DFT results

With HSE, we obtain for Ca_Al-Li_Al in wurtzite aluminum nitride (charge -2, spin 1/2, about Cs symmetry, nucleus: N with 4 Al at 1.86 to 1.92 Å, 2.81 Å from the atom with the most spin, mean of 2 alike) a ¹⁴N isotropic hyperfine coupling constant of 3.15 MHz, a ¹⁴N dipolar HFCC A_dip (A∥ = A_iso + 2A_dip) of 1.88 MHz, a ¹⁴N nuclear quadrupole coupling constant of -0.31 MHz, a nuclear quadrupole coupling asymmetry η of 0.60, a Voronoi spin population of the atom of 0.030 electrons and a local s-channel spin population (PAW-sphere projection) of 0.002 electrons.